{"formula": "NbWCo4", "sg": "P-3m1", "case": "Ti substituting for Nb, 1 in 6", "xc": "r2SCAN+SOC", "remark": "doubtful: it includes the strain energy of another functional's geometry", "substitution energy E_sub [eV]": -0.3}
{"formula": "Au3CuSn4", "sg": "P-3m1", "case": "neutral Au vacancy (site 3 of 4), 48-atom cell, from the pure elements", "xc": "SOGGA11", "remark": "doubtful: it includes the strain energy of another functional's geometry", "defect formation energy [eV]": 0.7}
{"formula": "Zr2GaSb3", "sg": "#115", "case": "Ga-site Pb, 1 out of 4", "xc": "r2SCAN+SOC", "density of states N(E) averaged over approximately EF ± 0.4 eV [states/eV per atom]": 0.348}
{"formula": "Co3LiGa2", "sg": "P4/mmm", "xc": "DFT-PBEsol", "elastic constant C13 [GPa]": 109.4, "elastic constant C33 [GPa]": 212.4, "elastic constant C44 [GPa]": 104.5, "highest spin magnetic moment among all atomic sites [μB]": 0.191, "Poisson's ratio (Hill)": 0.278}
{"formula": "Mn4NiAuN2", "sg": "#187", "xc": "OFR2", "density of states N(E) averaged over approximately EF ± 0.4 eV [states/eV per atom]": 0.591, "degree of spin polarisation around EF [%]": -29.38, "highest spin magnetic moment among all atomic sites [μB]": 2.892}
{"formula": "LuNbO4", "sg": "#141", "xc": "DFT-PBEsol", "onset energy of strong light absorption (abs. coeff. 10/μm) [eV]": 4.850, "R(589 nm) [%]": 14.69, "index of refraction n for 589 nm light": 2.243, "589 nm extinction coefficient": 0.000, "index of refraction n for 193 nm light": 2.408, "193 nm extinction coefficient": 1.348}
{"formula": "Cd8TeSe4S3", "sg": "#8", "xc": "DFT-HSE06", "calculated VBM–CBM gap [eV]": 1.5}
{"formula": "LiTlSe2", "sg": "#122", "case": "(110) facet, 6.3 Å thick film", "xc": "DFT (LDA)", "CBM depth below vacuum [eV]": 4.5}
{"formula": "Sc2FeSi2", "sg": "#12", "case": "(010) facet, 5.9 Å thick film", "xc": "DFT-r2SCAN", "magnetic moment [μB/atom]": 0.4}
{"formula": "Sc2FeC2", "sg": "C2/m", "xc": "DFT-HSE06", "density of states N(E) averaged over approximately EF ± 0.4 eV [states/eV per atom]": 0.281, "degree of spin polarisation around EF [%]": -16.26, "highest spin magnetic moment among all atomic sites [μB]": 2.126}
{"formula": "CrAlF6", "sg": "#148", "case": "(11-20) facet, 5.0 Å thick film", "xc": "r2SCAN+rVV10", "highest spin magnetic moment among all atomic sites [μB]": 2.393}
{"formula": "InAl4P5", "sg": "I-4", "case": "(100) surface, 17.5 Å film", "xc": "AM05", "remark": "doubtful: it includes the strain energy of another functional's geometry", "γ_surf [J m-2]": 1.5}